{"compound": "NaCuCdS2", "space_group": "P3m1", "system": "at 6 GPa", "method": "DFT-HSE06", "relative change in volume ΔV/V_0 [%]": -9.995}
{"compound": "Y6Ru4ZnCd", "space_group": "P4/mmm", "system": "at 2 GPa", "method": "DFT-r2SCAN", "relative change in volume ΔV/V_0 [%]": -2.230}
{"compound": "MgCu2F12", "space_group": "P-4m2", "system": "at 1 GPa", "method": "r²SCAN+D3(BJ)", "relative change in volume ΔV/V_0 [%]": -2.928}
{"compound": "Cd2Zn3Se3Te2", "space_group": "R3m", "system": "at 0.5 GPa", "method": "DFT-HSE06", "relative change in volume ΔV/V_0 [%]": -0.969}
{"compound": "MoCl6", "space_group": "P-31m", "system": "at 0.5 GPa", "method": "HSE06+D3", "relative change in volume ΔV/V_0 [%]": -5.827}
{"compound": "S", "space_group": "P2_1/c", "system": "at 4 GPa", "method": "r²SCAN+D3(BJ)", "relative change in volume ΔV/V_0 [%]": -16.50}
{"compound": "TaPd6Zn", "space_group": "P4/mmm", "system": "at 3 GPa", "method": "DFT-r2SCAN", "relative change in volume ΔV/V_0 [%]": -1.494}
{"compound": "Sc3CoPt2", "space_group": "P4/mmm", "system": "at 12 GPa", "method": "DFT-PBEsol", "relative change in volume ΔV/V_0 [%]": -6.985}
{"compound": "Nb8Re", "space_group": "I4/mmm", "system": "at 8 GPa", "method": "DFT-r2SCAN", "relative change in volume ΔV/V_0 [%]": -3.823}
{"compound": "Co4Fe3Ni", "space_group": "P-4m2", "system": "at 3 GPa", "method": "DFT-PBEsol", "relative change in volume ΔV/V_0 [%]": -1.348}
{"compound": "C3H20Cl2N2O5Pt", "space_group": "P-1", "system": "at 2 GPa", "method": "r²SCAN+D3(BJ)", "relative change in volume ΔV/V_0 [%]": -9.173}
{"compound": "Hg4Zn2S3Te3", "space_group": "P3m1", "system": "at 1.5 GPa", "method": "DFT-r2SCAN", "relative change in volume ΔV/V_0 [%]": -2.723}
{"compound": "Zr5Ru4Co", "space_group": "P4/mmm", "system": "at 3 GPa", "method": "DFT-r2SCAN", "relative change in volume ΔV/V_0 [%]": -1.559}
{"compound": "Pt2Ge3Se5", "space_group": "R-3m", "system": "at 6 GPa", "method": "DFT-r2SCAN", "relative change in volume ΔV/V_0 [%]": -5.986}
{"compound": "PtAg", "space_group": "R-3m", "system": "at 2.5 GPa", "method": "DFT-r2SCAN", "relative change in volume ΔV/V_0 [%]": -1.355}
{"compound": "Pb2SnSiSb4", "space_group": "I-4", "system": "at 1.5 GPa", "method": "DFT-r2SCAN", "relative change in volume ΔV/V_0 [%]": -2.642}
{"compound": "Ge3Sc2Se3Te3", "space_group": "R3m", "system": "at 1 GPa", "method": "r²SCAN+rVV10", "relative change in volume ΔV/V_0 [%]": -3.007}
{"compound": "Xe", "space_group": "P63/mmc", "system": "at 2 GPa", "method": "HSE06+D3", "relative change in volume ΔV/V_0 [%]": -32.17}
{"compound": "mitrofanovite Pt3Te4", "space_group": "R-3m", "system": "at 1 GPa", "method": "DFT-r2SCAN", "relative change in volume ΔV/V_0 [%]": -2.191}
{"compound": "MoAlO2", "space_group": "R-3m", "system": "at 4 GPa", "method": "DFT-r2SCAN", "relative change in volume ΔV/V_0 [%]": -1.787}
{"compound": "In7Te10", "space_group": "R32", "system": "at 3 GPa", "method": "DFT-r2SCAN", "relative change in volume ΔV/V_0 [%]": -11.65}
{"compound": "RuPt2Ni2Ga5", "space_group": "P4mm", "system": "at 6 GPa", "method": "DFT-r2SCAN", "relative change in volume ΔV/V_0 [%]": -2.930}
{"compound": "Pd4CuAgSn2", "space_group": "P4/nmm", "system": "at 8 GPa", "method": "DFT-r2SCAN", "relative change in volume ΔV/V_0 [%]": -4.579}
{"compound": "Pt2Co5Ni3", "space_group": "P3m1", "system": "at 10 GPa", "method": "DFT-PBEsol", "relative change in volume ΔV/V_0 [%]": -3.749}
{"compound": "PdZrF6", "space_group": "R-3", "system": "at 4.5 GPa", "method": "DFT-r2SCAN", "relative change in volume ΔV/V_0 [%]": -12.96}
{"compound": "TcF6", "space_group": "R-3", "system": "at 2 GPa", "method": "r²SCAN+D3(BJ)", "relative change in volume ΔV/V_0 [%]": -9.338}
{"compound": "Ta3Nb4C2N5", "space_group": "R3m", "system": "at 12 GPa", "method": "DFT-r2SCAN", "relative change in volume ΔV/V_0 [%]": -3.477}
{"compound": "Ti5WRu4", "space_group": "P4/mmm", "system": "at 2 GPa", "method": "DFT-r2SCAN", "relative change in volume ΔV/V_0 [%]": -0.874}
{"compound": "33R-SiC", "system": "at 4 GPa", "method": "DFT-r2SCAN", "relative change in volume ΔV/V_0 [%]": -1.688}
{"compound": "Al3B5N8", "space_group": "P-6m2", "system": "at 6 GPa", "method": "r²SCAN+D3(BJ)", "relative change in volume ΔV/V_0 [%]": -13.82}
{"compound": "MgIr2Ga2", "space_group": "P4/mbm", "system": "at 6 GPa", "method": "DFT-r2SCAN", "relative change in volume ΔV/V_0 [%]": -3.016}
{"compound": "Mn2CoGe", "space_group": "F-43m", "system": "at 4 GPa", "method": "DFT-r2SCAN", "remark": "doubtful: the cells may be in different spin or electronic states, so their differences needn't come from the stated change", "relative change in volume ΔV/V_0 [%]": -10.47}